First-principles data

crystal	system	method	energy of mixing from Sn2SiGeSe8 and Sn2SiGeS8 as such sheets [meV/atom]
ordered Sn0.5Si0.25Ge0.25Se1.5S0.5	two-dimensional structure	PBEsol+D3(BJ)	4.904